Calculations on Zr replacing Si adjacent to a missing O atom in α-quartz silicon dioxide (charge +1, spin 1/2, about C1 symmetry, nucleus: O with 2 Si at 1.58 to 1.64 Å, 1.58 Å from the atom with the most spin) with hybrid DFT (HSE06) (remark: this charge is never the stable one) yield an isotropic part of the ¹⁷O hyperfine tensor of -36.9 MHz, an anisotropic part b of the ¹⁷O hyperfine interaction (A∥ = a$_{iso}$ + 2b) of -11.9 MHz, a ¹⁷O quadrupole coupling constant of -5.29 MHz, a quadrupole asymmetry parameter of 0.37, a ∫(ρ↑ − ρ↓) dV over the atom's Voronoi cell of 0.073 electrons and a net s-electron spin within the atom's projector augmented-wave sphere of 0.005 electrons. With hybrid DFT (HSE06), we obtain for Mo replacing Hf in m-hafnia (charge +1, spin 1/2, about C1 symmetry, nucleus: O with 1 Mo at 2.09 Å and 3 Hf at 2.19 to 2.30 Å, 2.09 Å from the atom with the most spin) an isotropic part of the ¹⁷O hyperfine tensor of 0.41 MHz, an anisotropic part b of the ¹⁷O hyperfine interaction (A∥ = a$_{iso}$ + 2b) of -5.58 MHz, a ¹⁷O quadrupole coupling constant of -3.00 MHz, a quadrupole asymmetry parameter of 0.20, a ∫(ρ↑ − ρ↓) dV over the atom's Voronoi cell of 0.030 electrons and a spin-up minus spin-down p occupation in the atom's PAW sphere of 0.011 electrons. Calculations on a vacancy of O next to a vacancy of Zr in monoclinic ZrO2 (P21/c) (charge -3, spin 1/2, on the O site with 3 Zr at a mean 2.09 Å, about C1 symmetry, nucleus: O with 2 Zr at 1.94 to 1.95 Å, 3.66 Å from the atom with the most spin) with PBEsol on HSE06 geometries yield an isotropic part of the ¹⁷O hyperfine tensor of -4.83 MHz, an anisotropic part b of the ¹⁷O hyperfine interaction (A∥ = a$_{iso}$ + 2b) of -0.91 MHz, a ¹⁷O quadrupole coupling constant of 1.19 MHz and a ∫(ρ↑ − ρ↓) dV over the atom's Voronoi cell of 0.022 electrons. Calculations on an O interstitial adjacent to an O interstitial in alpha-aluminum oxide (R$\bar{3}$c) (charge +2, spin 1, about C1 symmetry, nucleus: O with 4 Al at 1.84 to 2.03 Å, 5.64 Å from the atom with the most spin) with PBEsol on HSE06 geometries yield an isotropic part of the ¹⁷O hyperfine tensor of -8.26 MHz, an anisotropic part b of the ¹⁷O hyperfine interaction (A∥ = a$_{iso}$ + 2b) of -7.74 MHz, a ¹⁷O quadrupole coupling constant of 1.74 MHz and a ∫(ρ↑ − ρ↓) dV over the atom's Voronoi cell of 0.092 electrons.